Calculated properties

a single Ag adatom on Al(111) under 1.5% of biaxial tension | transition-state theory on PBEsol with r2SCAN+rVV10's prefactor (remark: not checked against measurements; the prefactor is assumed, and may be tenfold off) | rate per path of the adatom exchange mechanism with a surface-layer atom at 25 °C 330 s⁻¹ | rate per path of the adatom exchange mechanism with a surface-layer atom at 100 °C 29000 s⁻¹ | rate per path of the adatom exchange mechanism with a surface-layer atom at 250 °C 4.6e+06 s⁻¹ | rate per path of the adatom exchange mechanism with a surface-layer atom at 400 °C 7.8e+07 s⁻¹
isolated Ti adatom on Ir(110) | transition-state theory on r2SCAN+rVV10 with PBEsol's prefactor (remark: this method missed its lab check on barriers; the program warned about an electronic state; the slab's magnetism may be an artefact; the prefactor is assumed, and may be tenfold off) | rate per path of the adatom exchange mechanism with a surface-layer atom at 25 °C 0.013 s⁻¹ | rate per path of the adatom exchange mechanism with a surface-layer atom at 100 °C 9.2 s⁻¹ | rate per path of the adatom exchange mechanism with a surface-layer atom at 250 °C 17000 s⁻¹ | rate per path of the adatom exchange mechanism with a surface-layer atom at 400 °C 1.1e+06 s⁻¹